Calculated properties

Crystal & Space group & System & Functional & Remark & Result \\
\hline
ferroelectric orthorhombic zirconia & - & substitutional Au impurity at the Zr site & hybrid DFT (HSE06) & - & spectral width of the emission at T = 300 K (h⁺ capture, initial q = -2) 0.71 eV \\
hexagonal boron nitride & - & C interstitial & hybrid DFT (HSE06) & a lower state may be missing; this method missed its lab check on levels & emission FWHM at 300 K for electron capture in charge state 0 0.65 eV \\
CuAu-ordered Ga0.5Al0.5As & P-4m2 & substitutional Pb impurity at the Al site, an ordered alloy & hybrid DFT (HSE06) & this method missed its lab check on levels & spectral width of the emission at T = 300 K (h⁺ capture, initial q = 0) 0.26 eV \\
B-tantalum pentoxide & - & substitutional Rh impurity at the Ta site & DD-RSH-CAM & - & emission FWHM at 300 K for electron capture in charge state -1 0.78 eV \\
Ta3N5 & Cmcm & interstitial Ti & DD-RSH-CAM & a lower state may be missing; this method missed its lab check on levels & spectral width of the emission at T = 300 K (h⁺ capture, initial q = +3) 0.54 eV \\
cubic scandium oxide & Ia-3 & substitutional Cr impurity at the Sc site, on the 8a site with 6 O neighbours at a mean 2.12 Å & DD-RSH-CAM & this method missed its lab check on levels & spectral width of the emission at T = 300 K (h⁺ capture, initial q = -1) 0.84 eV \\
ordered In0.75Al0.25As & P-43m & substitutional Ru impurity at the In site, an ordered alloy & hybrid DFT (HSE06) & a lower state may be missing & spectral width of the emission at T = 300 K (h⁺ capture, initial q = 0) 0.26 eV \\
YAG (YAG) & Ia-3d & Mg interstitial & hybrid DFT (HSE06) & a lower state may be missing; this method missed its lab check on levels & spectral width of the emission at T = 300 K (h⁺ capture, initial q = +1) 0.63 eV \\
ferroelectric lithium tantalate & R3c & substitutional Ru impurity at the Li site & hybrid DFT (HSE06) & - & emission FWHM at 300 K for electron capture in charge state +3 0.68 eV \\
C & Fd-3m & O on C's site & DD-RSH-CAM & - & emission FWHM at 300 K for electron capture in charge state +1 0.54 eV \\
ordered Sc0.125Al0.875N & Cm & substitutional Re impurity at the Sc site, an ordered alloy & hybrid DFT (HSE06) & - & emission FWHM at 300 K for electron capture in charge state +2 0.61 eV \\
fluorite calcium fluoride & - & substitutional Si impurity at the Ca site & DD-RSH-CAM & - & spectral width of the emission at T = 300 K (h⁺ capture, initial q = -1) 0.93 eV \\